formula & system & functional & remark & number of broken back bonds in the cell \\
\hline
diamond(100)-(2×1), with one H on each dimer atom, after replacing 1.0 H per nm² by Br & simulation cell with a 1.01 nm² cross-section parallel to the surface & r²SCAN+rVV10 & - & 0 \\
Br-adsorbed Mo(100) (θ = 15.2 Br/nm², initially adsorbate-free surface) & simulation cell with a 0.79 nm² cross-section parallel to the surface & r²SCAN+rVV10 & a rebuilt layer, which a real surface needn't reach; r2SCAN+rVV10's magnetism here may be an artefact & 13 \\
initially bare Rh(100), after adsorbing 13.9 H per nm² & 1.15 nm² cell & r²SCAN+rVV10 & its electronic state is in doubt; r2SCAN+rVV10's magnetism here may be an artefact & 0 \\
Cl-covered InP(110) at a coverage of 2.7 Cl atoms/nm², starting from the clean surface & simulation cell with a 1.47 nm² cross-section parallel to the surface & r²SCAN+rVV10 & a rebuilt layer, which a real surface needn't reach & 4 \\
initially bare tetragonal SrTiO3(001), SrO-ended, after replacing 2.5 O per nm² by S & simulation cell with a 1.21 nm² cross-section parallel to the surface & r²SCAN+rVV10 & - & 0 \\